Crystal, Space group, System, Functional, Remark, Ionization potential (IP) [eV]
AuPS₄ (1 0 0) surface, I-4, 13.1-Å-thick slab, HSEsol, -, 6.5
Bi₂InSbTe₆, -, "S on the Te site (S(Te)) (site 2 of 6) in a sheet, 1 of 12 replaced", DFT-PBEsol, doubtful, 5.1